Simulation summary

Br1 I1 O2 U2 [No. 99] | r²SCAN+rVV10 | number of electrons in occupied 5p states per I atom: 5.2 | occupied I 5p band center relative to the valence band maximum: -4.39 eV | number of electrons in occupied 4p states per Br atom: 5.3 | occupied Br 4p band center relative to the valence band maximum: -5.07 eV
F1 Li1 Na1 Ni1 O4 P1 [No. 14] | r²SCAN+U | pressure coefficient of the band gap dE_g/dP: 11.2 meV/GPa | calculated slope of E_g versus the natural logarithm of volume: -1.07 eV | calculated rate of change of the minimum vertical gap with the natural logarithm of volume: -2.38 eV | volume dependence of the magnetic moment, ∂ln m/∂ln V: -0.01 | incompressibility K: 95.9 GPa
GdV2O4 (gadolinium vanadium oxide) [No. 5] | r²SCAN+U | m_h* along a: 4.3 m_e | effective hole mass parallel to b: 21 m_e
CoTe6O13 [P-1] | HSE06 | maximum absolute local magnetic moment on Co (atomic-sphere integration): 2.63 μ_B
Ta2Ni2Pt intermetallic [No. 127] | r²SCAN | reflectance at 450 nm: 53 % | reflectance at 550 nm: 47 % | reflectance at 633 nm: 46 % | reflectance at 650 nm: 46 %
CaMoB4 (calcium molybdenum boride) [No. 191] | r²SCAN | magnitude of C_Q(Mo): 0.921 MHz | maximum molybdenum nuclear quadrupole resonance (NQR) frequency: 0.276 MHz | electric field gradient V_zz at B: 0.37 ×10²¹ V/m² | (V_xx − V_yy)/V_zz at the B site: 0.00 | magnitude of C_Q(B): 0.367 MHz | maximum boron nuclear quadrupole resonance (NQR) frequency: 0.183 MHz
Br2 Ca3 Cu2 O4 [No. 139] | HSE06 | calculated bandgap energy: 2.7 eV
Zn2FeTaO6 (zinc iron tantalum oxide) [No. 11] | HSE06 | calculated minimum direct band gap: 3.78 eV | calculated band-gap energy (incl. SOC): 3.74 eV